r²SCAN-D4/SMD//B3LYP-D4 gives the aqueous cleavage of the Si-O bond of Si(CH=CH2)(OH)2-OSiH3 (a cluster model of a low-k film or a silane's monolayer) by HF with H3O⁺ (3 further explicit waters, etchant at 1 mol/L, its parts already together, associative path) (remark: this method missed its lab check) a Gibbs free energy of the reactant complex relative to the separated reactants at 25 °C of 17.5 kJ mol⁻¹, a G_rel of the Si–F bond-forming, H-transfer transition state TS1 (25 °C, zero at separated reactants) of 60.8 kJ mol⁻¹, a free-energy difference at 25 °C (first intermediate, an adduct, minus separated reactants) of 43.0 kJ mol⁻¹, a G(TS2) − G(separated reactants) for H transfer at 25 °C of 44.1 kJ mol⁻¹, a free energy of intermediate 2 (an adduct) with respect to the isolated reactants at 25 °C of 41.4 kJ mol⁻¹ and a ΔG(separated reactants → product complex) at 25 °C of 10.7 kJ mol⁻¹.
rev-vdW-DF2 predicts that solid Zr(C7H7)(C5H4Me) (C7H7 has SMILES C1=CC=C[CH-]C=C1) (molecular crystal, space group P21/c, 4 formula units per primitive cell) (remark: this method missed its lab check on differences between like compounds; melting and decomposition are ignored; this method overstates metal-organics' vapor pressures, on average over tenfold; a very soft mode may overstate the entropy and pressure; this functional's sublimation energies depend on the pseudopotentials) has a decimal logarithm of the saturated vapour pressure in Pa at 25 °C of -1.9, a decimal logarithm of the saturated vapour pressure in Pa at 75 °C of 0.7, a decimal logarithm of the saturated vapour pressure in Pa at 125 °C of 2.5, a decimal logarithm of the saturated vapour pressure in Pa at 175 °C of 4.0 and a sublimation temperature T_sub at a vapour pressure of 1 mmHg of 386 K.
DD-RSH-CAM predicts that a Ni_{Si} center in zinc-blende GeSi (remark: a further charge may be stable; a charge may not be stable; this method missed its lab check) has a q_min (lowest stable charge state) of -2 e.
PBEsol on HSE06 geometries gives a nearest-neighbor O_{i}–O_{i} pair in beta-Ga2O3 (charge -1, spin 1/2, about Ci symmetry, nucleus: Ga with 6 O at 1.94 to 2.11 Å, 4.26 Å from the atom with the most spin, mean of 2 alike) (remark: this charge is never the stable one) a CQ(⁶⁹Ga) of -13.1 MHz and an atomic spin population (Voronoi partitioning) of 0.003 electrons.
B3LYP-D4/C-PCM with no outer waters gives [Fe(C2H4NO2)(H2O)4]2+ in water (octahedral, sextet, ligand bound by 1 O on N and 1 carbonyl O, protonated at amide N; ligand, in any protonation state: acetohydroxamate) an O–H distance for the bond involving the most positive hydrogen atom of 0.972 Å, a vibrational zero-point energy of 439.9 kJ mol⁻¹ and a number of atoms directly bonded to the iron atom of 6.
rev-vdW-DF2 gives penetration of atomic chlorine into the silicon-terminated (112) surface of tetragonal-phase WSi2 (1.2 Cl atoms/nm², from its most stable site on the surface to that 2.15 to 4.3 Å deep) (remark: not checked against measurements; rough, as the saddle is mainly a motion of other atoms; the saddle leads to a state with a displaced host atom) a frequency factor at 300 °C of 8.4e+11 s⁻¹.
PBEsol + Landauer transport gives S at the Σ11 (113)[1-10] symmetric tilt grain boundary in fcc Rh (interstitial, 8.35 solute atoms per nm²) (remark: the same calculation in r2SCAN missed its lab check on pure metals' clean boundaries; the solute changed the boundary's structure; may not be converged) an increase in resistance-area product over the clean boundary of 0.316 fΩ m², a RA product of 0.517 fΩ m², a mean probability of electron backscattering at the interface of 54.8 % and a G/A (Landauer) of 1.060 ×10¹⁵ S/m².
r²SCAN+rVV10 predicts that an unsupported 3-cation-layer Hf0.5Zr0.5O2 (101) slab cleaved from the monoclinic P21/c phase (Hf and Zr in alternate planes, bare) (remark: not checked against measurements; the film left that phase as it relaxed, and what it became depends on the search) has an average metal–oxygen bond distance for O bonded to 2 cations on the side with the higher vacuum level of 1.95 Å, a mean Bader charge on O atoms coordinated to 2 cations on the higher-vacuum-level face of -1.21 e, an average metal–oxygen bond distance for O bonded to 3 cations on the side with the higher vacuum level of 2.15 Å, a mean Bader charge on O atoms coordinated to 3 cations on the higher-vacuum-level face of -1.33 e, an average metal–oxygen bond distance for O bonded to 4 cations on the side with the higher vacuum level of 2.23 Å and a mean Bader charge on O atoms coordinated to 4 cations on the higher-vacuum-level face of -1.38 e.